Computed values

At the G0W0@ωB97X-D3(BJ)//ωB97X-D3(BJ) level, gaseous Ga(NEt2)3 (name: tris(diethylamido)gallium) (remark: not checked against measurements) shows a binding energy of occupied level 14 (counted from the highest, with levels of like energy grouped) of 15.4 eV, a binding energy of occupied level 15 (counted from the highest, with levels of like energy grouped) of 15.6 eV, a binding energy of occupied level 16 (counted from the highest, with levels of like energy grouped) of 15.9 eV, a binding energy of occupied level 17 (counted from the highest, with levels of like energy grouped) of 16.4 eV, a binding energy of occupied level 18 (counted from the highest, with levels of like energy grouped) of 18.7 eV and a binding energy of occupied level 19 (counted from the highest, with levels of like energy grouped) of 19.2 eV.

At the G0W0@ωB97X-D3(BJ)//ωB97X-D3(BJ) level, gaseous InCl3(NHMe2) (name: trichloro(dimethylamine)indium) (remark: not checked against measurements) shows a binding energy of occupied level 14 (counted from the highest, with levels of like energy grouped) of 24.2 eV, a binding energy of occupied level 15 (counted from the highest, with levels of like energy grouped) of 24.4 eV, a binding energy of occupied level 16 (counted from the highest, with levels of like energy grouped) of 25.3 eV, a binding energy of occupied level 17 (counted from the highest, with levels of like energy grouped) of 25.5 eV, a binding energy of occupied level 18 (counted from the highest, with levels of like energy grouped) of 25.7 eV and a binding energy of occupied level 19 (counted from the highest, with levels of like energy grouped) of 30.3 eV.

At the G0W0@ωB97X-D3(BJ)//ωB97X-D3(BJ) level, gaseous In(MeCp) (name: (methylcyclopentadienyl)indium) (remark: not checked against measurements) shows a binding energy of occupied level 14 (counted from the highest, with levels of like energy grouped) of 22.0 eV, a binding energy of occupied level 15 (counted from the highest, with levels of like energy grouped) of 23.5 eV, a binding energy of occupied level 16 (counted from the highest, with levels of like energy grouped) of 23.5 eV, a binding energy of occupied level 17 (counted from the highest, with levels of like energy grouped) of 23.8 eV and a binding energy of occupied level 18 (counted from the highest, with levels of like energy grouped) of 26.6 eV.